Computed values

Formula & Symmetry & System & Method & Range of ¹¹⁹Sn Mössbauer isomer shifts across sites [mm/s] & ΔE$_Q$(¹¹⁹Sn) [mm/s] \\
\hline
RbNaBa$_5$Sc$_4$Sn$_4$ & I4mm, #107 & element: Sn & r2SCAN+rVV10 & 0.02 & 0.75 \\